Calculated properties

- Ti-terminated rock-salt TiN(111) / hcp Ru(0001) junction, bottom layer named first, 7:9 surface-cell coincidence, residual strain ≤ 1.2%, close-packed rows at 19° to those of the preceding crystal: PBEsol + Landauer transport (remark: the same calculation in r2SCAN missed its lab check on sharp joins of pure metals; an idealized interface) specific resistance 0.966 fΩ m², mean electron reflection probability (incident from the lower TiN) 54.1 %, mean electron reflection probability (incident from the upper Ru) 64.3 %, Landauer conductance per area 0.6124 ×10¹⁵ S/m²
- Rh vacancy on Rh-terminated Pnma Rh2Si(100), lowest-energy termination, no surface reconstruction: RPBE (remark: the same calculation in r2SCAN missed its lab check on pure metals' adatoms; a lower form of the defect may exist) migration barrier (along [010]) 0.49 eV, activation energy of diffusion, formation plus migration (along [010], stoichiometric crystal at 300 °C) 0.79 eV
- CCHCHCHCHCC adsorbed on Ru(10-15): rev-vdW-DF2 shortest bond from adsorbate C to surface Ru 1.96 Å, longest C-C bond length within the adsorbate 1.46 Å
- Mo at the coincidence interface of Ru(0001) with bcc Ta(110), substituting on the most compressed Ru site, one solute atom per 0.76 nm², matched at 6:5 surface cells, rotated by 19.5°, Ta strained by 0.2% and -1.8%: r2SCAN (remark: not checked against measurements; an idealized interface, with no sites tried inside the Ta) segregation energy from a substitutional site in bulk Ru (negative if bound) 0.00 eV
- a-InGaZnO (In:Ga:Zn = 2:1:1), random atom, no defects introduced: LAK ΔSCF on r2SCAN geometries (remark: not checked against measurements; a learned potential made the glass) core-level O 1s binding-energy shift (relative to its element's mean in the defect-free film, mean over the 6 sites where it's bonded to 3 In) -0.40 eV, core-level O 1s binding-energy shift (relative to its element's mean in the defect-free film, mean over the 5 sites where it's bonded to 3 In and 1 Ga) 0.24 eV, core-level O 1s binding-energy shift (relative to its element's mean in the defect-free film, mean over the 7 sites where it's bonded to 3 In and 1 Zn) 0.01 eV, core-level O 1s binding-energy shift (relative to its element's mean in the defect-free film, mean over the 6 sites where it's bonded to 4 In) -0.20 eV, core-level O 1s binding-energy shift (relative to its element's mean in the defect-free film, mean over the 6 sites where it's bonded to 1 In and 2 Ga) 0.30 eV, core-level O 1s binding-energy shift (relative to its element's mean in the defect-free film, mean over the 4 sites where it's bonded to 1 In, 1 Ga and 1 Zn) -0.02 eV
- ferroelectric LiTaO<sub>3</sub> in R3c, Y atom occupying a Ta lattice site: HSE06 distance from the Y atom to its nearest neighbour, O (charge +4) 2.09 Å, displacement of the Y atom from the lattice site (charge +4) 0.32 Å, distance from the Y atom to its nearest neighbour, O (charge +3) 2.08 Å, displacement of the Y atom from the lattice site (charge +3) 0.13 Å, distance from the Y atom to its nearest neighbour, O (charge +2) 2.09 Å, displacement of the Y atom from the lattice site (charge +2) 0.10 Å
- Ti at the Σ11 [1-10] symmetric tilt grain boundary with (113) boundary plane in fcc Al, taking the place of aluminum atoms, 1.08 solute atoms per square nanometre: r2SCAN + Landauer transport (remark: this method missed its lab check on pure metals' clean boundaries; may not be converged) specific resistance added to the clean boundary's 0.098 fΩ m², specific resistance 0.445 fΩ m², mean electron reflection probability 38.9 %, Landauer conductance per area 0.8759 ×10¹⁵ S/m²
- bare Cu(111) surface, Si atom (bonded to 2 H, and to 3 Cu of the surface) of intact adsorbed Si3H8, surface coverage 1.14 nm⁻²: r2SCAN ΔSCF on r2SCAN+rVV10 geometries (remark: its lab check passed, but had no case like this; partly dissociated, with a bond stretched by over 18%) core-level Si 2p3/2 binding energy (from the Fermi level, calibrated to one measured line) 99.68 eV
- vapor-phase AlH<sub>2</sub>(NH<sub>2</sub>) splitting into neutral AlH<sub>2</sub> and NH<sub>2</sub> fragments: ωB97M-V//ωB97X-D3(BJ) (remark: not checked against measurements) bond dissociation energy at 0 K 4.73 eV
- Si(110), with one H on each top Si atom, after adsorbing 0.8 HCl per nm², reaction HCl(g) → HCl(surface, split or whole), 1.25 nm² cell: HSE06//r2SCAN+rVV10 (remark: r2SCAN+rVV10 missed its lab check on metals; a rebuilt layer, which a real surface needn't reach) mean reaction energy (from zero up to this coverage) -0.20 eV
- Al(CH<sub>3</sub>)<sub>2</sub>F adsorbate on Mo(111): rev-vdW-DF2 (remark: this method missed its lab check) adsorption energy (negative if bound) -3.02 eV, formation energy (against Al(s), CH4(g), HF(g) and H2(g)) -3.12 eV
- RuO<sub>4</sub> + SiH<sub>2</sub>Cl<sub>2</sub> → RuO<sub>3</sub>(SiH<sub>2</sub>ClO)Cl (addition, gas phase): ωB97X-D3(BJ) (remark: a species has a lower, rearranged form) reaction entropy at 298 K and 1 bar -138.4 J/(mol K), zero-point contribution to the reaction enthalpy 1.9 kJ/mol